| formula | space group | system | method | remark | result |
|---|---|---|---|---|---|
| a-Si3N4 slab terminated by NH2 (4.3 nm⁻²) and NH (4.3 nm⁻²) | - | reaction C3H7Cl2Si* + H2O → C3H8Cl2OSi + H* at a full inhibitor layer of trichloro(propyl)silane (bound by Si(nPr)Cl3 + H* → SiC3H7Cl2* + HCl; 2.6 per nm²), lateral cell area 1.16 nm², under 10 Pa of gas | transition-state theory on r2SCAN+rVV10 | this method missed its lab check on layers' densities and losses; a higher saddle may lie on the way; its edge-sharing tetrahedra may be unusually reactive; one patch of a glass that a learned potential made; the slab has a lower form | Arrhenius activation energy of the surface reaction starting from the adsorbed state at 250 °C 1.03 eV; log10(ν / s⁻¹) of the reaction out of the adsorbed state at 250 °C 11.2; log10 of the first-order rate constant for reaction of the adsorbed species, in s⁻¹, at 250 °C 1.2; log10 of the reverse rate constant in s⁻¹ at 250 °C -1.3; log10 of the reaction probability per surface collision at 250 °C -11.2 |
| the gas-phase reaction Rh(allyl)(cod) + NH3 → Rh(NH2)(cod) + propene | - | cod: 1,5-cyclooctadiene | ωB97M-V//PBE0-D3(BJ) | not checked against measurements | ΔrH(298 K) 109.7 kJ/mol; G(products) − G(reactants) at 298 K and 1 bar 97 kJ/mol; G(products) − G(reactants) at 500 K and 1 bar 89 kJ/mol; G(products) − G(reactants) at 700 K and 1 bar 80 kJ/mol |
| fcc Rh(100) slab with one F adsorbate atom per surface supercell | - | cell cross-section parallel to the surface: 116 Å² | r2SCAN + Boltzmann transport | this method missed its lab check | fraction of drift momentum lost in surface scattering, 1 - p (0 if specular) 0.512; Δρ·d per surface, thick-film limit 3.41 μΩ cm nm; diffuse surface scattering cross section per defect 11.8 Å²; Δ(ρt) relative to the clean surface, per defect per nm² 0.79 μΩ cm nm |
| electron-impact ion-pair formation from gas-phase SiFCl2 giving SiCl2⁺ and F⁻ | - | - | CCSD(T)//ωB97X-D3(BJ) | not checked against measurements | 0 K thermochemical threshold energy 10.91 eV |
| a-InGaZnO (In:Ga:Zn = 10:1:1) | - | O atom (bonded to 4 In; 3.56 Å from the defect) at an O vacancy holding one H (charge +1; as H on metal; the missing O was bonded to 4 In; nearest metals In at 2.2 Å, In at 2.2 Å, In at 2.5 Å, In at 3.1 Å and Zn at 3.4 Å) | LAK on r2SCAN geometries | such values missed their lab check; a learned potential made the glass; the sign means little, as η is near 1 | ¹⁷O C_Q 2.06 MHz |
| interstitial F in amorphous Ga-Zn oxide (Ga:Zn = 5:1) | - | charge -1, as a fluoride ion, with F bonded to Ga at 1.94 Å, Ga at 2.02 Å | DFT-r2SCAN | a learned potential made the glass | harmonic frequency of the defect's highest localized mode with the host clamped 423 cm⁻¹; Bader charge q_Bader of that F -0.78 e |
| slab model of the orthorhombic Pca21 HfO2 (001) surface (free-standing, 6 cation layers) | - | polar axis c, 1×2 cell, with 2 × (OH⁻ added on the positive face and H⁺ added on the negative face), doped with 1 La for Hf and 1 interstitial H per 52 Å² cell, dopants in the middle layers | r2SCAN+rVV10 | not checked against measurements | avg. effective CN of La 6.1; mean La bond distance 2.372 Å; mean Bader charge qB of lanthanum 2.15 e; shortest d(La–H) 3.16 Å; average bond vector change in regions remote from the dopants 0.13 Å |
| isolated Si⁰–Cs⁰ atom pair | - | most stable electronic state found | scalar-relativistic r2SCAN | - | energy of the second-lowest electron configuration found relative to the lowest at r = 0.9 Å 0.01 eV; energy of the second-lowest electron configuration found relative to the lowest at r = 1 Å 0.74 eV; energy of the second-lowest electron configuration found relative to the lowest at r = 1.1 Å 0.02 eV; energy of the second-lowest electron configuration found relative to the lowest at r = 1.2 Å 0.86 eV; energy of the second-lowest electron configuration found relative to the lowest at r = 2.2 Å 0.63 eV; energy of the second-lowest electron configuration found relative to the lowest at r = 2.4 Å 0.04 eV |
| amorphous InGaZnO4 of low density (4.75 g/cm³) | - | Ga atom (bonded to 4 O at 1.81 to 1.89 Å), defect-free, quenched sample 6 | DFT-r2SCAN | such values missed their lab check; a learned potential made the glass | C_Q(⁷¹Ga) -18.0 MHz; quadrupolar asymmetry parameter ηQ 0.16 |
| Rh4/Ag(111) | - | lowest-energy 3D or upright configuration | r2SCAN+rVV10 | its magnetic state differs between methods | minimum Rh–Rh distance within the cluster 2.41 Å; shortest interatomic distance to Ag in the surface 2.69 Å; sum of the Bader charges of the cluster atoms -0.05 e; Σm_Hirshfeld over the cluster atoms (spin only) 5.8 μ_B; cluster adhesion energy referenced to the unrelaxed gas-phase cluster in its supported shape (positive means bound) 5.56 eV |
| rutile GeO2 | P4_2/mnm | As(Ge)–V(Ge) pair, charge -3, atom: As with 6 O at 1.71 to 1.95 Å, part of the defect | HSE06 ΔSCF on r2SCAN geometries | such values missed their lab check | As 3d BE shift referenced to the arsenic-on-germanium defect with charge +1 -1.79 eV |
| polar orthorhombic (Pca21) ZrO2 with Ge on 3.12% of the cation sites and Ti on 3.12% of the cation sites | - | stress-free, one quasi-random Zr30GeTiO64 cell, single domain, axis 1 the long one and 3 along the polarization as counted from fluorite | DFT-r2SCAN | not checked against measurements | elastic constant C11 282 GPa; elastic constant C22 366 GPa; elastic constant C33 375 GPa; elastic constant C23 121 GPa; elastic constant C13 81 GPa; elastic constant C12 103 GPa |
| PtSi | Pnma | isolated [001] nanowire with a diameter of 0.62 nm, made, 12 atoms per unit cell, composition Pt6Si6, T = 300 K, transport along the wire axis | RPBE on rescaled r2SCAN geometries | not checked against measurements; partly reconstructed from the ideal cut; gapped, so only thermal carriers conduct and the value is very unsure | ballistic conductance 0.167 G₀; area-specific ballistic conductance G_bal/A 0.0417 ×10¹⁵ S/m²; ratio of ballistic conductance per cross-sectional area to that of the bulk 0.109; conductivity normalised by its bulk value at the same constant τ 0.0209 |
| gas-phase reaction ZnMe(OSiMe3) → ZnMe + OSiMe3 | - | - | a collision-limit estimate on PBE0-D3(BJ) | not checked against measurements | log₁₀ of the upper-bound high-pressure-limit rate coefficient in s⁻¹ at 200 °C -29.5; log₁₀ of the upper-bound high-pressure-limit rate coefficient in s⁻¹ at 300 °C -21.3; log₁₀ of the upper-bound high-pressure-limit rate coefficient in s⁻¹ at 400 °C -15.5 |
| polar orthorhombic Hf0.5Zr0.5O2 (space group Pca2₁) | - | unstressed, disorder represented by a single Hf16Zr16O64 quasirandom cell | DFT-HSE06 | - | mean static relative permittivity at constant strain 22.7; static dielectric constant for E ∥ a (long axis), clamped cell 19.7; low-frequency dielectric constant along [010], clamped cell 24.6; ε33^S (static, polar axis c) 23.7 |
| SiMe3(OMe) adsorbed on Si(100)-(2×1), with one Cl on each dimer atom | - | coverage 0.85 per nm², intact | r2SCAN+rVV10 | - | adsorbate charge state from Bader charge analysis (net charge, electron gain negative) 0.01 e; shift in the local vacuum level above the surface upon adsorption -0.28 eV |
| an isolated pair of neutral Sc and Se atoms | - | lowest electronic state found, spin-unrestricted | scalar-relativistic CCSD(T) | less sure, as one determinant describes the pair poorly; unlike r2SCAN's | 2M_S at R = 1.2 Å 1 |
| Ru | P6_3/mmc | point defect Ni(Ru) | PBEsol on r2SCAN geometries | not checked against measurements | E_sol(Ni) vs. bulk Ni 0.43 eV |
| free-standing ZrO2 slab (parent phase: tetragonal P42/nmc, orientation: (112), cation layers: 8) | - | HF adsorbed on both surfaces at 1 per 37 Å² each, indexed to lattice parameters 3.6, 3.6 and 5.2 Å | r2SCAN on r2SCAN+rVV10 geometries | not checked against measurements; it may have no barrier to the lower form; only metastable | specific surface energy (mean of both faces, relative to the crystal and free HF at 0 K) 0.47 J/m2; energy with respect to the bulk monoclinic (P21/c) phase and isolated HF at 0 K 217.0 meV per cation; ΔE per adsorbed HF with respect to the clean film (negative when adsorption is favored) -2.854 eV |
| Cu4 on F-terminated α-Al2O3(0001) (bridging F density 15.3 nm⁻²) | - | lowest-energy flat-lying configuration | r2SCAN+rVV10 | - | minimum Cu–Cu distance within the cluster 2.23 Å; shortest interatomic distance to F in the surface 2.84 Å; sum of the Bader charges of the cluster atoms 0.09 e; Σm_Hirshfeld over the cluster atoms (spin only) 0.0 μ_B; cluster adhesion energy referenced to the unrelaxed gas-phase cluster in its supported shape (positive means bound) 0.42 eV |
| (100)-oriented Si0.5Ge0.5 in the 2×1 dimer reconstruction with one chemisorbed H at every dimer atom | - | F atom (in CF2; bonded to C; one of 2 alike) of reacted CF2 (inserted into a surface Ge-Si bond), coverage = 0.82/nm2 | r2SCAN ΔSCF on r2SCAN+rVV10 geometries | one random arrangement of the alloy; other products may be lower | F 1s core-level binding energy (CLBE, from the surface's pre-adsorption vacuum level, aligned to one measured peak) 690.72 eV |
| WO2Cl2 on the bare copper (111) surface | - | molecular adsorbate, areal density 1.14 nm⁻² | vdW-DF2 | at best metastable, as a reacted form is lower in r2SCAN+rVV10 | shortest bond from adsorbate O to surface Cu 2.24 Å |
| vapor-phase ligand metathesis of WCl6 with SiH(CH3)3 giving WHCl5 and SiCl(CH3)3 | - | - | ωB97M-V//ωB97X-D3(BJ) | - | Eckart-barrier tunneling enhancement factor at the highest saddle point at 100 °C 1; Eckart-barrier tunneling enhancement factor at the highest saddle point at 200 °C 1; Eckart-barrier tunneling enhancement factor at the highest saddle point at 300 °C 1; Eckart-barrier tunneling enhancement factor at the highest saddle point at 400 °C 1 |
| H-covered (0001) surface of GaN | - | reaction NH3(g) + H* → NH2* + H2(g) (exchange with a surface group; the molecule's H atom bonds to the surface group's H atom, and the rest of the molecule stays on the surface) at a surface Ga atom, fractional H surface coverage 0.75, slab supercell with 1.05 nm² surface area per side | r2SCAN+rVV10 | - | zero-point energy correction to the activation energy from the adsorbed state -0.19 eV; zero-point vibrational contribution to the energy of the activated complex, relative to the separated reactants -0.06 eV; zero-point correction to E_ads before reaction 0.13 eV; zero-point energy correction to the reaction energy from the separated reactants to the separated products -0.11 eV |
| gas-phase dissociative electron attachment e⁻ + InMe2Ph → InMePh⁻ + CH3 | - | - | ωB97M-V//ωB97X-D3(BJ) | not checked against measurements | 0 K thermochemical threshold energy 1.24 eV |
| pristine Mo(110) | - | tricarbonyl(trimethylenemethane)ruthenium adsorbed on a full inhibitor layer of aniline (bound by aniline → C6H6N* + ½ H2; 2.6 per nm²), lateral cell area 1.54 nm², under 10 Pa of gas | transition-state theory on r2SCAN+rVV10 | not checked against measurements; with estimated vibrations | log10(equilibrium coverage) of the molecularly adsorbed species at 250 °C, as a fraction of sites and with reactions neglected -9.3 |
| a-InGaZnO (In:Ga:Zn = 1:1:2) | - | O atom (neighbours Zn at 1.95 Å (which has 4 O), Zn at 2.02 Å (5 O), Zn at 2.11 Å (3 O), In at 2.36 Å (6 O); 3.53 Å from the defect) at an O vacancy holding one H (charge 0; as H on metal; the missing O was bonded to 1 Ga and 2 Zn; nearest metals Ga at 1.8 Å, Zn at 2.1 Å, Zn at 2.7 Å, Zn at 2.8 Å and Zn at 3.7 Å) | LAK on r2SCAN geometries | not checked against measurements; a learned potential made the glass; it may ionize in a larger cell; this form is never the stable one in HSE06 | oxygen-17 isotropic hyperfine coupling (HFC) -102 MHz; principal ¹⁷O HFCC (smallest in magnitude) -92.0 MHz; ¹⁷O hyperfine tensor eigenvalue of second-largest magnitude -92.0 MHz; ¹⁷O HFC tensor principal value of greatest magnitude -121 MHz |
| ordered Hf0.5Zr0.5O2 | Cmmm | point defect Cr(i) | DFT-r2SCAN | a lower state may be missing | Cr local moment for q = +4 (PAW sphere) 1.80 μ_B; Cr local moment for q = +3 (PAW sphere) 2.54 μ_B; Cr local moment for q = +2 (PAW sphere) 1.90 μ_B |
| amorphous SiO2 surface with a coverage of 4.1 OH/nm² | - | etch step (*O)2SiF2 + H2(g) → (*O)SiHF2 + *OH (H2 breaking the Si-O back bond; once the site has reacted with 1 HF), central Si with r(Si–F) = 1.57, 1.58 Å and r(Si–O) = 1.60, 1.61 Å before reaction, scissile bond 1.61 Å, A_cell = 1.45 nm² | HSE06-D3(BJ)//r2SCAN+rVV10 | not checked against measurements; one patch of a glass that a learned potential made; one site of one small amorphous model; the surface is metastable, as it has a lower form | reactant adsorption energy (negative if bound) -0.05 eV; ΔE (separated reactants → product) 0.69 eV; ΔEr for the best of the sites examined (separated reactants to product) 0.59 eV |
| a-InGaZnO (In:Ga:Zn = 4:2:3) | - | In atom (bonded to 6 O; 2.70 Å from the defect) at interstitial H (charge -1; as H on metal; nearest metals Ga at 1.6 Å, Zn at 2.0 Å, In at 2.7 Å, Zn at 3.0 Å and Zn at 3.3 Å) | LAK on r2SCAN geometries | such values missed their lab check, which had only other elements; a learned potential made the glass; usually not the lowest form at this charge | ¹¹⁵In quadrupolar coupling constant C_Q 226 MHz |
| amorphous HfO2 sandwiched between two Ru(0001) electrodes | - | model's 3 Hf atoms bonded to eight O in the amorphous HfO2 in a stack | PBEsol on r2SCAN geometries | atoms' shifts narrowly missed their lab check; one small model of the interface; the stack has a lower, rebuilt form; the shift's zero is unsure by a few tenths of an eV; the frozen core made Hf's shifts 21% too large in test molecules | average Hf 4f binding energy shift without final-state screening, with zero at the mean line in amorphous HfO2 at a distance of 3 to 5.5 Å from the metal -0.06 eV; lowest Hf 4f binding energy shift in the initial-state approximation, relative to the average binding energy in amorphous HfO2 at 3–5.5 Å from the metal -0.44 eV; maximum initial-state Hf 4f core-level shift relative to the mean line in amorphous HfO2 3 to 5.5 Å from the metal 0.28 eV |
| polar orthorhombic (space group No. 29) Hf0.5Zr0.5O2 with Mg on 3.12% of cation sites, compensating V_O on 1.56% and uncompensated V_O on 3.12% of O sites | - | no applied stress, random alloy modelled by one Zr16Hf15MgO61 SQS, single-domain, axis convention: 1 the longest axis, 3 parallel to P on the fluorite-referenced branch | DFT (LDA) | not checked against measurements | elastic constant C44 78 GPa; elastic constant C55 83 GPa; elastic constant C66 118 GPa |